DFT results

According to r2SCAN+rVV10//rev-vdW-DF2, the decomposition of surface-bound MoBr4 to surface-bound MoBr3 and Br on Mo(110) with 5.3 coadsorbed I atoms per nm² (simulation cell of 1.12 nm² in the surface plane) (remark: the same calculation in rev-vdW-DF2 missed its lab check on clean surfaces' barriers; the layer rearranges into a higher form than its reference, and a lower one may exist; the barrier may be too high, as the path starts above the reactants' lowest state; the barrier may be too low, as DFT didn't follow the whole path) has an activation energy (E_a) relative to the adsorbed reactant state of 1.52 eV and a reverse activation energy relative to the separately adsorbed products of 2.17 eV.
At the rev-vdW-DF2 level, the decomposition of surface-bound NH3 to surface-bound NH2 and H on Ru(0001) with 11.8 coadsorbed O atoms per nm² (simulation cell of 1.02 nm² in the surface plane) (remark: this method missed its lab check on clean surfaces' barriers) shows an activation energy (E_a) relative to the adsorbed reactant state of 1.94 eV, a reverse activation energy relative to the separately adsorbed products of 0.62 eV and a TS energy shift, covered minus clean surface, gas-referenced of 0.26 eV.